Calculated properties

Task: estimate the B3LYP result for monoclinic Al3Ga2BSb5As [Cm] (remark: doubtful: it includes the strain energy of another functional's geometry).
Answer: energy of mixing from Ga2Al3BAs6 and Ga2Al3BSb6 in the Cm structure 16.21 meV/atom

Task: estimate the DFT-PBEsol result for Ga2Al3BSb4As2 [Cm].
Answer: energy of mixing from Ga2Al3BAs6 and Ga2Al3BSb6 in the Cm structure 18.37 meV/atom